Simulation summary

crystal & case & theory & remark & log10 of the binding constant at 25 °C \\
\hline
[Bi(NH2OH)(H2O)7]³⁺ + NH2OH ⇌ [Bi(NH2OH)2(H2O)6]³⁺ + H2O in water & ligand, in any protonation state: hydroxylamine & LC-ωPBE-D3(BJ)/SMD//B3LYP-D4 with no outer waters & the same calculation in ωB97M-V/SMD missed its lab check; the method's mean absolute error on like measurements is 10.4 log units & 3.4 \\
[Ce(H2O)8]^3+ + C4H5NO4^2- = [Ce(C4H5NO4)(H2O)6]^+ + 2 H2O (aqueous) & ligand, in any protonation state: L-aspartate & PBE0-D3(BJ)/SMD//B3LYP-D4 with no outer waters & the same calculation in ωB97M-V/SMD missed its lab check; the method's mean absolute error on like measurements is 10.0 log units & 17.1 \\
ligand substitution [V(H2O)6]³⁺ + SO4²⁻ → [V(SO4)(H2O)5]⁺ + H2O in water & ligand, in any protonation state: sulfate & LC-ωPBE-D3(BJ)/SMD//B3LYP-D4 with no outer waters & the same calculation in ωB97M-V/SMD missed its lab check; the method's mean absolute error on like measurements is 10.4 log units & 18.6 \\
[Mn(H2O)6]^3+ + C3H2O4^2- = [Mn(C3H2O4)(H2O)4]^+ + 2 H2O (aqueous) & ligand, in any protonation state: malonate & PBE0-D3(BJ)/SMD//B3LYP-D4 with no outer waters & the same calculation in ωB97M-V/SMD missed its lab check; the method's mean absolute error on like measurements is 10.0 log units & 34.6 \\
reaction of the [Bi(C2O4)(H2O)6]⁺ cation with the C2O4²⁻ dianion in water to produce [Bi(C2O4)2(H2O)3]⁻ plus 3 H2O & ligand, in any protonation state: oxalate & ωB97M-V/C-PCM//B3LYP-D4 with no outer waters & the same calculation in ωB97M-V/SMD missed its lab check & 22.9 \\
reaction of [Co(H2O)6]²⁺ with C7H4O3²⁻ in water to give [Co(C7H4O3)(H2O)4] and 2 H2O & ligand, in any protonation state: salicylate & PBE0-D3(BJ)/SMD//B3LYP-D4 with 12 explicit outer waters & the same calculation in ωB97M-V/SMD missed its lab check; the method's mean absolute error on like measurements is 3.3 log units & 11.4 \\
aqueous-phase ligand substitution [Fe(C5H7O2)(H2O)4]²⁺ + C5H7O2⁻ → [Fe(C5H7O2)2(H2O)2]⁺ + 2 H2O & ligand, in any protonation state: acetylacetonate & ωB97M-V/C-PCM//B3LYP-D4 with no outer waters & the same calculation in ωB97M-V/SMD missed its lab check & 28.8 \\
[Mo(H2O)6]^3+ + C3H2O4^2- = [Mo(C3H2O4)(H2O)4]^+ + 2 H2O (aqueous) & ligand, in any protonation state: malonate & r2SCAN-D4/SMD//B3LYP-D4 with 12 explicit outer waters & the same calculation in ωB97M-V/SMD missed its lab check; the method's mean absolute error on like measurements is 2.9 log units & 17.1 \\